Simulation summary

Q: What does r2SCAN give for Ta<sub>3</sub>GeC<sub>2</sub> (P6<sub>3</sub>/mmc)?
A: The calculated band gap is 0.0 eV.

Task: estimate the r2SCAN result for AuTa<sub>2</sub> (P4<sub>2</sub>/mnm).
Answer: density 17.67 g/cm3, ΔE vs. competing phases 75 meV atom⁻¹, crystal binding energy relative to isolated atoms 6.46 eV per atom and total DOS at the Fermi energy 0.79 per eV per atom

Task: estimate the r2SCAN result for Mg4CdTl3 (P4/mmm).
Answer: bulk elastic modulus 42 GPa

Q: What does r2SCAN+rVV10 give for PdNa<sub>2</sub>F<sub>5</sub> (P2<sub>1</sub>/c)?
A: The modulus of rigidity (G) is 16 GPa and the modulus of elasticity is 44 GPa.